Simulation summary

According to PET-OMat-S (machine-learned potential), ordered CoGa<sub>0.8</sub>Al<sub>0.2</sub> in P4/mmm, No. 123 has a stiffness matrix element C44 of 108.6 GPa, a VRH Poisson's ratio of 0.329, a longitudinal sound velocity v<sub>l</sub> (polycrystalline) of 5.570 km/s, a transverse wave speed c<sub>T</sub> in a polycrystalline solid of 2.810 km/s and a Debye temperature (elastic) of 410.9 K.
At the SevenNet-0 (machine-learned potential) level, Co<sub>5</sub>Ta<sub>4</sub> in I4/mmm, No. 139 shows a stiffness matrix element C44 of 61.73 GPa, a VRH Poisson's ratio of 0.389, a longitudinal sound velocity v<sub>l</sub> (polycrystalline) of 4.723 km/s, a transverse wave speed c<sub>T</sub> in a polycrystalline solid of 2.013 km/s and a Debye temperature (elastic) of 284.0 K.